Computed values

According to HSE, BeZn3S2Se2 in Amm2 has a cell volume per atom of 20 A^3/atom.

At the GGA-PBEsol level, MgZn2S2Se in I-4m2 (+2.25% shear strain between [110] and [001]) shows a calculated VBM–CBM gap of 1.9 eV.

At the r2SCAN+rVV10 level, ordered ZnS0.5Se0.5 in I-42d shows an E_f of -0.9 eV/atom.

According to r²SCAN, Hg6S2Se3Te in P3m1 (remark: without LO-TO splitting) has a highest-frequency Γ mode without LO–TO splitting of 257 cm⁻¹.

According to r²SCAN, D022 TiAl3 in I4/mmm has a volumetric mass density of 3.417 g/cm³, a mean NN distance of 2.706 angstrom, an a-axis lattice constant of 3.826 angstrom, a lattice parameter c of 8.552 angstrom and a mean bond length between the Ti site and its 12 nearest neighbours of 2.814 angstrom. Experiment gives TiAl3 (I4/mmm) a density of 3.4 g/cm³ and a = 3.846, c = 8.607 Å.

At the r2SCAN+rVV10 level, CsRb2InBr2Cl2 in P2/m shows an E_f of -1.9 eV/atom.

According to r²SCAN, V2NSb in P63/mmc (in the unit cell of V2NAs) has a DOS within ~0.2 eV of E_F of 0.992 states/eV per atom.

At the r²SCAN level, ordered AlP0.6As0.4 in Imm2 shows a hole effective mass (harmonic mean over directions) of 0.371 m₀, a Voigt–Reuss–Hill shear modulus of 49.42 GPa, a VRH Young's modulus of 124.2 GPa, a Poisson's ratio (Hill) of 0.257 and a Vickers hardness (empirical model) of 7.462 GPa.